- Mg2Pd (Fd-3m), r2SCAN structure: LAK ρλ at constant λ 16.7 ×10⁻¹⁶ Ω m²